1. amine-functionalized monoclinic HfO$_2$(001) with 3.8 NH$_2$/nm² and 3.8 OH/nm², both in bridging sites, after HCl adsorption at 5.7 molecules/nm², periodic surface cell, 1.05 nm² in area: r2SCAN+rVV10 (remark: a rebuilt layer, which a real surface needn't reach; from a provisional projection; the starting surface has a lower form) mean ICOHP per Cl–Hf bond, added Cl with 2 Hf neighbours -2.95 eV, ICOBI_avg (Cl–Hf) for added Cl with 2 Cl–Hf bonds 0.43